Computed values

Al₄B₃P₃As₄ in R3m (+1.5% strain applied along the [0001] axis) was studied in SCAN, where its reciprocal of the direction-averaged inverse hole effective mass equals 0.297 mₑ.